First-principles data

DFT-r2SCAN run on diamond cubic Si (Fd-3m), In on Si's site next to interstitial C, charge -1, Cs symmetry, atom: the defect's C, with 3 Si as neighbours finished: largest eigenvalue of the on-site force-constant matrix (all other atoms held fixed) = 45.3 eV/Å², on-site IFC (intermediate axis, other atoms fixed) = 21.8 eV/Å², minimum principal value of the onsite force-constant tensor Φii (all other atoms clamped) = 1.74 eV/Å²
DFT-r2SCAN run on low quartz (SiO2), substitutional C on the O site next to substitutional P on the Si site, charge +1, C1 symmetry, atom: the defect's P, with 3 O and 1 C as neighbours finished: largest eigenvalue of the on-site force-constant matrix (all other atoms held fixed) = 62.3 eV/Å², on-site IFC (intermediate axis, other atoms fixed) = 59.3 eV/Å², minimum principal value of the onsite force-constant tensor Φii (all other atoms clamped) = 52.2 eV/Å²
DFT-r2SCAN run on β-Si3N4, substitutional C on the Si site next to substitutional O on the N site, charge +1, Cs symmetry, atom: the defect's C, with 3 N as neighbours finished: largest eigenvalue of the on-site force-constant matrix (all other atoms held fixed) = 53.1 eV/Å², on-site IFC (intermediate axis, other atoms fixed) = 46.8 eV/Å², minimum principal value of the onsite force-constant tensor Φii (all other atoms clamped) = 20.0 eV/Å²
DFT-r2SCAN run on 4H-SiC (P63mc, no. 186), substitutional B on the Si site next to the C self-interstitial, 4H polytype, charge +1, Cs symmetry, atom: the defect's C, with 1 B and 2 C as neighbours finished: largest eigenvalue of the on-site force-constant matrix (all other atoms held fixed) = 51.1 eV/Å², on-site IFC (intermediate axis, other atoms fixed) = 33.9 eV/Å², minimum principal value of the onsite force-constant tensor Φii (all other atoms clamped) = 19.3 eV/Å²
DFT-r2SCAN run on monoclinic HfO2, substitutional N on the O site next to substitutional Sr on the Hf site, charge -1, at a 3-fold site of O, C1 symmetry, atom: the defect's N, with 1 O, 3 Hf and 1 Sr as neighbours finished: largest eigenvalue of the on-site force-constant matrix (all other atoms held fixed) = 32.0 eV/Å², on-site IFC (intermediate axis, other atoms fixed) = 16.4 eV/Å², minimum principal value of the onsite force-constant tensor Φii (all other atoms clamped) = 5.34 eV/Å²